{"compound": "AlNi2P", "space_group": "P2_1/c", "method": "r2SCAN", "bulk modulus B0 [GPa]": 163}
{"compound": "ThSbSe", "space_group": "P4/nmm", "method": "r2SCAN", "bulk modulus B0 [GPa]": 84}
{"compound": "CsRbZn8Sb2Te6O32", "space_group": "P-1", "method": "r2SCAN", "bulk modulus B0 [GPa]": 94}
{"compound": "ThRu3", "space_group": "P63/mmc", "method": "r2SCAN", "bulk modulus B0 [GPa]": 157}
{"compound": "Gd9La7Si8O40", "space_group": "P1", "method": "r2SCAN", "bulk modulus B0 [GPa]": 131}
{"compound": "Ti2W3N5", "space_group": "C2", "method": "r2SCAN", "bulk modulus B0 [GPa]": 368}
{"compound": "TiO2", "space_group": "Cm", "method": "r2SCAN", "bulk modulus B0 [GPa]": 63, "experiment": "TiO2 (rutile, P42/mnm): bulk modulus = 206 GPa"}
{"compound": "SrLa2Bi3", "space_group": "P-3m1", "method": "r²SCAN+rVV10", "bulk modulus B0 [GPa]": 43}